Calculations on a single C adatom on Zr(0001) with DFT-PBEsol (remark: the adatom is metastable, as it's lower once it enters or rearranges the surface) yield a d_min(adatom–Zr) at the lowest-energy adsorption site of 2.11 angstrom, an elevation above the unadsorbed surface's outermost atom at the energetically lowest site of 0.21 angstrom and an unsigned Hirshfeld spin moment of the adatom in its ground-state adsorption site of 0.00 μB.